When Ti on the Bi site in sillenite-type TiBi12O20 is calculated with DFT-HSE06 (remark: further charges may be stable), the transition level above valence band (+1/0) is 3.10 eV and the transition level below conduction band (+1/0) is 0.43 eV.